Computed values

Formula, Space group, System, Functional, Remark, Overall reaction energy per atom removed [eV]
bare (100) facet of MgO, -, "reaction Mg* + 2 HCl(g) + 2 NH3(g) → Mg vacancy holding 2 H + MgCl2(NH3)2(g) at a top Mg atom (originally bonded to 5 O), periodic surface cell, 1.41 nm² in area", ωB97M-V//r2SCAN+rVV10, not checked against measurements, -1.28
"(010) surface of fluorinated β-Ga2O3, 11.6 F atoms/nm²", -, "reaction Ga* + 3 F* + SiCl4(g) → Ga vacancy + GaF2Cl(g) + SiFCl3(g) at a top Ga atom (originally bonded to 3 F and 2 O), periodic surface cell, 1.37 nm² in area", r2SCAN+rVV10, "this method missed its lab check on which materials etch; the surface is metastable, as it has a lower form", 4.01
ZnF2(110), -, "reaction Zn* + 2 F* + 2 H2(g) → Zn vacancy + ZnH2(g) + 2 HF(g) at a top Zn atom (originally bonded to 5 F), periodic surface cell, 1.65 nm² in area", RPBE//r2SCAN+rVV10, r2SCAN+rVV10 missed its lab check on which materials etch, 2.70
bulk AlF3, R-3c, etch reaction AlF3(s) + 3 NH3(g) → Al(NH2)3(g) + 3 HF(g), HSE06-D3(BJ)//r2SCAN+rVV10, only r2SCAN+rVV10 has a lab check's verdict, 6.00
bulk LaF3, P-3c1, etch reaction LaF3(s) + TMEDA(g) → LaF3(TMEDA)(g) (TMEDA = tetramethylethylenediamine), ωB97M-V//r2SCAN+rVV10, only r2SCAN+rVV10 has a lab check's verdict, 2.87
CaF2(111), -, "reaction Ca* + 2 F* + 2 Hhfac(g) → Ca vacancy + Ca(hfac)2(g) + 2 HF(g) at a top Ca atom (originally bonded to 7 F), periodic surface cell, 1.52 nm² in area", r2SCAN+rVV10, this method missed its lab check on which materials etch, 4.86
HfF4(100), -, "reaction Hf* + 4 F* + SiBr4(g) → Hf vacancy + HfF3Br(g) + SiFBr3(g) at a top Hf atom (originally bonded to 6 F), periodic surface cell, 1.52 nm² in area", r2SCAN+rVV10, this method missed its lab check on which materials etch, 3.27
bulk crystalline ZrF4, C2/c, etch reaction ZrF4(s) + 4 CH3OH(g) → Zr(OCH3)4(g) + 4 HF(g), rev-vdW-DF2//r2SCAN+rVV10, only r2SCAN+rVV10 has a lab check's verdict, 3.70
"fluorinated alpha-Al2O3(0001), 15.3 F/nm²", -, "reaction Al* + 3 F* + 2 HCOOH(g) → Al vacancy + AlF(HCOO)2(g) + 2 HF(g) at a top Al atom (originally bonded to 3 O and 3 F), periodic surface cell, 1.37 nm² in area", r2SCAN+rVV10, this method missed its lab check on which materials etch, 4.62
bulk crystalline YF3, Pnma, etch reaction YF3(s) + pyridine(g) → YF3(py)(g) (py = pyridine), HSE06-D3(BJ)//r2SCAN+rVV10, only r2SCAN+rVV10 has a lab check's verdict, 3.04
bulk crystalline ZrF4, C2/c, etch reaction ZrF4(s) + Hdmae(g) → ZrF3(dmae)(g) + HF(g) (dmae = 2-dimethylaminoethoxide), rev-vdW-DF2//r2SCAN+rVV10, only r2SCAN+rVV10 has a lab check's verdict, 1.69
bulk crystalline In2O3, Ia-3, etch reaction 1/2 In2O3(s) + 3 HCl(g) + 2 NMe3(g) → InCl3(NMe3)2(g) + 1.5 H2O(g), r2SCAN+rVV10, -, -2.82
"fluorinated wz-ZnO(10-10), 11.9 F nm⁻²", -, "reaction Zn* + 2 F* + Hhfac(g) → Zn vacancy + ZnF(hfac)(g) + HF(g) at a top Zn atom (originally bonded to 4 F and 1 O), periodic surface cell, 1.34 nm² in area", HSE06-D3(BJ)//r2SCAN+rVV10, "r2SCAN+rVV10 missed its lab check on which materials etch; the surface is metastable, as it has a lower form", 2.07
fluorine-terminated m-HfO2(-111) with a F surface density of 18.3 nm⁻², -, "reaction Hf* + 4 F* + HCl(g) → Hf vacancy + HfF3Cl(g) + HF(g) at a top Hf atom (originally bonded to already come out onto the surface, 6.3 Å from its site, and has 6 F), 1.31 nm² supercell with the surface rebuilt", r2SCAN+rVV10, "this method missed its lab check on which materials etch; the surface has many rebuilt forms, and lower ones may exist; the surface is metastable, as it has a lower form", 3.03
fluorinated anatase TiO2(101) at an F density of 10.3 per nm², -, "reaction Ti* + 4 F* + 4 SiCl4(g) → Ti vacancy + TiCl4(g) + 4 SiFCl3(g) at a top Ti atom (originally bonded to 4 O and 2 F), periodic surface cell, 1.16 nm² in area", HSE06-D3(BJ)//r2SCAN+rVV10, r2SCAN+rVV10 missed its lab check on which materials etch, 2.55
bulk crystalline MgCl2, R-3m, etch reaction MgCl2(s) + 2 CH3OH(g) → Mg(OCH3)2(g) + 2 HCl(g), r2SCAN+rVV10, -, 4.47
bulk NiCl2, R-3m, etch reaction NiCl2(s) + CH3COOH(g) → NiCl(CH3COO)(g) + HCl(g), rev-vdW-DF2//r2SCAN+rVV10, only r2SCAN+rVV10 has a lab check's verdict, 2.36
Co(0001) with an adatom, -, "reaction Co* + 2 HCl(g) + NH3(g) → CoCl2(NH3)(g) + H2(g) at the added Co atom (originally bonded to 3 Co), 1.31 nm² cell", RPBE//r2SCAN+rVV10, not checked against measurements, -0.84
Ru(0001) with an adatom, -, "reaction Ru* + 2 Hhfac(g) → Ru(hfac)2(g) + H2(g) at the added Ru atom (originally bonded to 3 Ru), 1.57 nm² cell", rev-vdW-DF2//r2SCAN+rVV10, not checked against measurements; its electronic state is in doubt, 0.58
bulk crystalline MnO, R-3m, etch reaction MnO(s) + 2 Hacac(g) → Mn(acac)2(g) + H2O(g), RPBE//r2SCAN+rVV10, only r2SCAN+rVV10 has a lab check's verdict, -0.30
BaF2(111), -, "reaction Ba* + 2 F* + 2 PEt3(g) → Ba vacancy + BaF2(PEt3)2(g) at a top Ba atom (originally bonded to 7 F), periodic surface cell, 1.48 nm² in area", ωB97M-V//r2SCAN+rVV10, not checked against measurements, 4.88
SnF4(001), -, "reaction Sn* + 4 F* + Ga(NMe2)3(g) → Sn vacancy + SnF3(NMe2)(g) + GaF(NMe2)2(g) at a top Sn atom (originally bonded to 6 F), 1.65 nm² cell", ωB97M-V//r2SCAN+rVV10, r2SCAN+rVV10 missed its lab check on which materials etch, 3.88
LiF(100), -, "reaction Li* + F* + 2 NH3(g) → Li vacancy + LiF(NH3)2(g) at a top Li atom (originally bonded to 5 F), periodic surface cell, 1.18 nm² in area", rev-vdW-DF2//r2SCAN+rVV10, not checked against measurements, 2.24
HfOF2 in amorphous form, -, "reaction Hf* + 4 F* + Hhfac(g) → Hf vacancy + HfF3(hfac)(g) + HF(g) at a top Hf atom (originally bonded to 6 F), periodic surface cell, 1.39 nm² in area", RPBE//r2SCAN+rVV10, r2SCAN+rVV10 missed its lab check on which materials etch; one site of one small amorphous model, 0.97
bulk MgF2, P42/mnm, etch reaction MgF2(s) + 2 HCOOH(g) → Mg(HCOO)2(g) + 2 HF(g), r2SCAN+rVV10, -, 3.48
LaCl3(10-10), -, "reaction La* + 3 Cl* + 2 CH4(g) → La vacancy + LaCl(CH3)2(g) + 2 HCl(g) at a top La atom (originally bonded to 8 Cl), periodic surface cell, 1.96 nm² in area", ωB97M-V//r2SCAN+rVV10, r2SCAN+rVV10 missed its lab check on which materials etch, 10.97
bare (111) facet of CuO, -, "reaction Cu* + 2 Hhfac(g) → Cu vacancy holding 2 H + Cu(hfac)2(g) at a top Cu atom (originally bonded to 3 O), periodic surface cell, 1.39 nm² in area", r2SCAN+rVV10, this method missed its lab check on which materials etch; another spin state is close in energy; r2SCAN+rVV10 distorts this crystal's cell, -0.92